wurtzite aluminum nitride, W_Al defect, charge -1, spin 2, about Cs symmetry, nucleus: N with 3 Al at 1.84 to 1.85 Å and 1 W at 2.03 Å, 2.03 Å from the atom with the most spin
functional: DD-PBE0 on HSE06 geometries
remark: sensitive to the k-mesh
isotropic ¹⁴N hyperfine coupling a: 0.07 MHz
axial ¹⁴N hyperfine coupling b (A∥ = a + 2b): -1.16 MHz
quadrupole coupling eQVzz/h of ¹⁴N: 0.65 MHz
net spin on the atom (in its Voronoi cell): 0.167 electrons